LAK run on tetragonal AgAlSiTe4 (#82) finished: volume = 33 Å³/atom
HSE run on cubic CoPt7 (#225) finished: spin polarisation near the Fermi level = -13.02 %, largest spin moment on one atom = 2.518 μB